Simulation summary

V11Pt [Immm] by MEAM (force field) (remark: without LO-TO splitting) -> top optical phonon 261 cm-1
rhombohedral CaMgSbI [R3̄m] by MACE-MPA-0+D3(BJ) (machine-learned potential) (remark: without LO-TO splitting) -> top optical phonon 254 cm-1
rhombohedral InAl₃P₃Sb [R3m] by PBEsol (remark: without LO-TO splitting) -> top optical phonon 435 cm-1
hexagonal Sc₂N [P6₃mc] by PBEsol (remark: without LO-TO splitting) -> top optical phonon 473 cm-1
tetragonal Hf₄Rh₃Zn [I4/mmm] by PBEsol (remark: without LO-TO splitting) -> top optical phonon 188 cm-1
monoclinic Mg₃SSe₂ [Cc] by PBEsol (remark: without LO-TO splitting) -> top optical phonon 330 cm-1
orthorhombic BaAu₂VSe₄ [I222] by SevenNet-l3i5 (machine-learned potential) (remark: without LO-TO splitting) -> top optical phonon 285 cm-1
tetragonal LaPdMnGe₂ [I4̄m2] by SevenNet-l3i5 (machine-learned potential) (remark: without LO-TO splitting) -> top optical phonon 199 cm-1
Co5NiCu [R3m] by EAM (force field) (remark: without LO-TO splitting) -> top optical phonon 308 cm-1
tetragonal Mn₄CoAl₅ [P4/mmm] by PBEsol (remark: without LO-TO splitting) -> top optical phonon 381 cm-1
tetragonal Zr₂PtGa₂ [P4/mbm] by PBEsol (remark: without LO-TO splitting) -> top optical phonon 276 cm-1
tetragonal HfVAu₄ [P4/mmm] by PET-OMat-S (machine-learned potential) (remark: without LO-TO splitting) -> top optical phonon 200 cm-1
rhombohedral RhPt₃Sb₈ [R3̄] by PET-OMat-S (machine-learned potential) (remark: without LO-TO splitting) -> top optical phonon 207 cm-1
tetragonal Zr₄TiZn [P4/mmm] by MACE-MPA-0 (machine-learned potential) (remark: doubtful: it relaxed to a cell whose proportions differ from the given one's by over 8%; without LO-TO splitting) -> top optical phonon 176 cm-1
rhombohedral Hf₃NbN₄ [R3̄m] by PBEsol (remark: without LO-TO splitting) -> top optical phonon 549 cm-1
tetragonal TiPtPdAu [I4̄m2] by PBEsol (remark: without LO-TO splitting) -> top optical phonon 215 cm-1
tetragonal Sc₂Zn [I4/mmm] by PBEsol (remark: without LO-TO splitting) -> top optical phonon 187 cm-1
hexagonal Ti₃Ru₂Sn₃ [P6̄2m] by MACE-MPA-0 (machine-learned potential) (remark: without LO-TO splitting) -> top optical phonon 217 cm-1
cubic SrCaAuAg [F4̄3m] by r²SCAN (remark: without LO-TO splitting) -> top optical phonon 166 cm-1
ZrCoGe [P4/nmm] by PET-OMat-S (machine-learned potential) (remark: without LO-TO splitting) -> top optical phonon 278 cm-1
MgZr3Ti2 [P4/mmm] by PBEsol (remark: without LO-TO splitting) -> top optical phonon 237 cm-1
tetragonal PdTl₂Br₂Cl₄ [I4/mmm] by PET-MAD-S 1.6 (machine-learned potential) (remark: without LO-TO splitting) -> top optical phonon 332 cm-1
monoclinic VNi₂Ge [P2₁/m] by PBEsol (remark: without LO-TO splitting) -> top optical phonon 317 cm-1
tetragonal Pb₃Sn₂S₃Se₂ [I4mm] by PET-MAD-S 1.6 (machine-learned potential) (remark: without LO-TO splitting) -> top optical phonon 223 cm-1
rhombohedral YInSe₃ [R3c] by PET-MAD-S 1.6+D3(BJ) (machine-learned potential) (remark: without LO-TO splitting) -> top optical phonon 212 cm-1
cubic WRuGe₂ [Fm3̄m] by PBEsol (remark: without LO-TO splitting) -> top optical phonon 211 cm-1
orthorhombic AuCu₃In [Imma] by PBEsol (remark: without LO-TO splitting) -> top optical phonon 238 cm-1
trigonal Ru₄RhNi [P3m1] by PBEsol (remark: without LO-TO splitting) -> top optical phonon 274 cm-1
trigonal CoAu₂AgIn [P3m1] by PET-OMat-S (machine-learned potential) (remark: without LO-TO splitting) -> top optical phonon 187 cm-1
monoclinic Ru₆Pt [C2/m] by PBEsol (remark: without LO-TO splitting) -> top optical phonon 221 cm-1
tetragonal LaRuFeP₂ [I4̄m2] by PBEsol (remark: without LO-TO splitting) -> top optical phonon 425 cm-1
tetragonal Mg₅Ag₄Cu [P4/mmm] by PET-OMat-S (machine-learned potential) (remark: without LO-TO splitting) -> top optical phonon 257 cm-1